adsorbed Mg cluster of size n = 5 on Al(111), most stable horizontal arrangement / r2SCAN+rVV10 / minimum intra-cluster Mg-Mg bond length 3.03 Å / shortest distance to a surface Al atom 2.79 Å / Hirshfeld-partitioned net spin moment on the supported cluster 0.0 μB / E_adh, frozen free-cluster reference (positive = bound) 6.45 eV
adsorbed Mg cluster of size n = 4 on Rh(111), most stable horizontal arrangement / GGA-PBEsol / minimum intra-cluster Mg-Mg bond length 3.09 Å / shortest distance to a surface Rh atom 2.50 Å / Q_Bader of the cluster 4.39 e / Hirshfeld-partitioned net spin moment on the supported cluster 0.0 μB / E_adh, frozen free-cluster reference (positive = bound) 9.69 eV